Computed values

At the RPBE + a wind-force scattering model level, the vacancy-mediated Si self-diffusion jump in lutetium monosilicide (LuSi) [Cmcm, no. 63] (hop length 4.13 Å, hop vector (-1, 0, 0) in units of the lattice vectors a, b, c) (remark: the same calculation in r2SCAN missed its lab check; its sign is often wrong in transition metals) shows an electron-wind coefficient K, the wind's effective charge times the resistivity (negative if pushed along the electron flow) (current along the jump) of -224 μΩ cm.

According to DFT (PBEsol), the band of the umbrella of CH3 bonded to O (3 modes per cell) at the reacting site after the step O-H* + Hf(OMe)4 → O-Hf(OMe)3* + MeOH on α-cristobalite SiO2(101) with 4.9 single silanols per nm² (1.6 nm² cell) (remark: such values missed their lab check in r2SCAN+rVV10; the product may have lower forms) has a harmonic wavenumber (intensity-weighted mean) of 1408 cm-1.

At the r2SCAN ΔSCF on r2SCAN+rVV10 geometries level, a C atom (in C9H21O3Ti; bonded to H, O and 2 C; one of 3 alike) of the adsorbed product of the step O-H* + Ti(OiPr)4 → O-Ti(OiPr)3* + iPrOH on hydroxylated α-Al2O3(0001) termination with 15.3 μ-OH/nm² (adsorbed at an areal density of 0.73/nm²) (remark: its lab check passed, but had no case like this; the product may have lower forms) shows a core-level C 1s binding energy (from the vacuum level of the adsorbate-free surface, calibrated to one measured line) of 290.32 eV.

At the hybrid DFT (HSE06) level, interstitial O next to interstitial O in β-Ga2O3 [C2/m] (in its lowest form at each charge) (remark: not checked against measurements) shows a relaxation volume (charge 0) of 18.2 Å³, a slope of the formation energy with tensile biaxial strain in the (001) plane (charge 0) of -51 meV/% and a slope of the formation energy with tensile strain under uniaxial stress along [100] (charge 0) of 48 meV/%.